With PBE0-D3(BJ)/SMD//B3LYP-D4, we obtain for the aqueous cleavage of the Si-O bond of Si(OH)3-OHf(OH)3 (a cluster model of a silicate of Hf) by H3PO4 (3 further explicit waters, etchant at 1 mol/L, associative path) (remark: this method missed its lab check; the metal has fewer neighbors than in many solids, so may react far more easily than its film; the metal may hold too few waters; forms with a further bridge, which can be much lower, were left out) a Gibbs free energy barrier at 25 °C (largest rise from the reactants or any preceding minimum) of 69.5 kJ/mol and a log10 of the pseudo-first-order Eyring rate constant per bond in s⁻¹ at 25 °C and 1 mol/L etchant of 0.6.
Calculations on the scission of the Si-N bond of Si(OH)₃-NHSiH₃ (a Si3N4 model cluster) by H₂F₃⁻ in aqueous solution (plus 3 explicit H2O, etchant conc. 1 M, proceeding associatively) with ωB97M-V/C-PCM//B3LYP-D4 (remark: this method missed its lab check; ωB97M-V's Si-N barriers are far below those from measured etch rates) yield a Gibbs free energy barrier at 25 °C (largest rise from the reactants or any preceding minimum) of 59.5 kJ/mol and a log10 of the pseudo-first-order Eyring rate constant per bond in s⁻¹ at 25 °C and 1 mol/L etchant of 2.4.
Calculations on the aqueous cleavage of the Si-O bond of Si(OSiH3)(CH3)2-OSiH3 (a cluster model of a low-k organosilicate) by water (helped by H3PO4) (3 further explicit waters, etchant at 1 mol/L, an alternative to the lowest path found, associative path) with LC-ωPBE-D3(BJ)/SMD//B3LYP-D4 (remark: this method missed its lab check) yield a Gibbs free energy barrier at 25 °C (largest rise from the reactants or any preceding minimum) of 111.0 kJ/mol.
With ωB97M-V/C-PCM//B3LYP-D4, we obtain for SiGe oxide etching by OH⁻(aq) (cluster Ge(OH)₃-OSi(OH)₃, Ge-O bond broken) (plus 3 explicit H2O, etchant conc. 1 M, proceeding associatively) (remark: this method missed its lab check) a Gibbs free energy barrier at 25 °C (largest rise from the reactants or any preceding minimum) of 30.4 kJ/mol and a log10 of the pseudo-first-order Eyring rate constant per bond in s⁻¹ at 25 °C and 1 mol/L etchant of 7.5.
Calculations on the Si(GeH₃)₂F-GeH₃ + H₂O₂ reaction in water (Si–Ge bond oxidation, cluster model of SiGe) (explicit solvation by 3 extra waters, 1 molar etchant, oxidation in more than one elementary step) with r2SCAN-D4/SMD//B3LYP-D4 (remark: this method missed its lab check; ωB97M-V's barriers for Ge and SiGe are far above those from measured etch rates) yield a Gibbs free energy barrier at 25 °C (largest rise from the reactants or any preceding minimum) of 54.6 kJ/mol and a log10 of the pseudo-first-order Eyring rate constant per bond in s⁻¹ at 25 °C and 1 mol/L etchant of 3.2.
Calculations on Zr-O bond scission in Zr(OH)₃-OSi(OH)₃ (Zr silicate cluster model) by H₂O₂ in water without O-O bond cleavage (plus 3 explicit H2O, etchant conc. 1 M, route beginning with attachment of the incoming group to the metal) with PBE0-D3(BJ)/SMD//B3LYP-D4 (remark: this method missed its lab check; the metal has fewer neighbors than in many solids, so may react far more easily than its film; the metal may hold too few waters; ωB97M-V's barriers on metals are below measured ones; forms with a further bridge, which can be much lower, were left out) yield a Gibbs free energy barrier at 25 °C (largest rise from the reactants or any preceding minimum) of 38.2 kJ/mol and a log10 of the pseudo-first-order Eyring rate constant per bond in s⁻¹ at 25 °C and 1 mol/L etchant of 6.1.
Calculations on Si-Ge bond breaking by OH⁻(aq) in SiGe modeled as a SiH(OH)₂-GeH₃ cluster (plus 3 explicit H2O, etchant conc. 1 M, proceeding associatively) with ωB97M-V/C-PCM//B3LYP-D4 (remark: this method missed its lab check; ωB97M-V's barriers for Ge and SiGe are far above those from measured etch rates) yield a Gibbs free energy barrier at 25 °C (largest rise from the reactants or any preceding minimum) of 40.0 kJ/mol and a log10 of the pseudo-first-order Eyring rate constant per bond in s⁻¹ at 25 °C and 1 mol/L etchant of 5.8.
With r2SCAN-D4/SMD//B3LYP-D4, we obtain for the scission of the Si-N bond of SiF₃-N(SiH₃)₂ (a Si3N4 model cluster) by H₂F₃⁻ in aqueous solution (plus 3 explicit H2O, etchant conc. 1 M, proceeding associatively) (remark: this method missed its lab check; ωB97M-V's Si-N barriers are far below those from measured etch rates) a Gibbs free energy barrier at 25 °C (largest rise from the reactants or any preceding minimum) of 27.8 kJ/mol and a log10 of the pseudo-first-order Eyring rate constant per bond in s⁻¹ at 25 °C and 1 mol/L etchant of 7.9.
With ωB97M-V/C-PCM//B3LYP-D4, we obtain for the aqueous cleavage of the Si-N bond of Si(NH2)2-NH in the ring Si(NH2)2NH(SiH2NH) (a cluster model of silicon nitride) by acid hydrolysis with H3O⁺ (3 further explicit waters, etchant at 1 mol/L, associative path) (remark: this method missed its lab check; probably overstates the barrier, as another protonated group would leave first; ωB97M-V's Si-N barriers are far below those from measured etch rates) a Gibbs free energy barrier at 25 °C (largest rise from the reactants or any preceding minimum) of 21.2 kJ/mol and a log10 of the pseudo-first-order Eyring rate constant per bond in s⁻¹ at 25 °C and 1 mol/L etchant of 9.1.
With r2SCAN-D4/SMD//B3LYP-D4, we obtain for the breaking of the Si-C bond by H2O attack on Si(OSiH₃)(OH)₂-CH₃ (a molecular model of low-k organosilicate) in aqueous media (3 additional explicit water molecules, pure water, associative mechanism) (remark: this method missed its lab check; a lower path may exist) a Gibbs free energy barrier at 25 °C (largest rise from the reactants or any preceding minimum) of 180.0 kJ/mol and a log10 of the Eyring rate constant per bond (s⁻¹) in pure water at 25 °C of -18.7.
With r2SCAN-D4/SMD//B3LYP-D4, we obtain for the aqueous cleavage of the Si-F bond of Si(OSiH3)(OH)2-F (a cluster model of fluorinated SiO2) by acid hydrolysis with H3O⁺ (3 additional explicit water molecules, 1 M etchant, associative pathway, not the lowest path found) (remark: this method missed its lab check; probably too high, as the hydronium must stay beside the bond) a Gibbs free energy barrier at 25 °C (largest rise from the reactants or any preceding minimum) of 93.3 kJ/mol.
Calculations on the Si-Si cleavage reaction between F⁻(aq) and the Si(OH)₃-SiH₃ cluster model of silicon (plus 2 explicit H2O, etchant conc. 1 M, proceeding associatively) with LC-ωPBE-D3(BJ)/SMD//B3LYP-D4 (remark: this method missed its lab check; B3LYP-D4 and ωB97M-V disagree, so the saddle may be misplaced) yield a Gibbs free energy barrier at 25 °C (largest rise from the reactants or any preceding minimum) of 59.2 kJ/mol and a log10 of the pseudo-first-order Eyring rate constant per bond in s⁻¹ at 25 °C and 1 mol/L etchant of 2.4.